| formula | symmetry | case | method | remark | ideal biaxial tensile strength (estimated at the r2SCAN strain of maximum stress) [GPa] |
|---|---|---|---|---|---|
| lithium tantalate | R3c, no. 161 | LiNbO3-type structure, in biaxial tension in (11-20), equal strains in the plane, free along its normal | HSE06 on r²SCAN geometries | not checked against measurements; in r2SCAN an instability sets in before the peak | 16.3 |